Simulation summary

YScAlN3 (space group P3m1), -3% biaxial strain in the (0001) plane by r2SCAN → cell volume per atom 10.9 Å³ per atom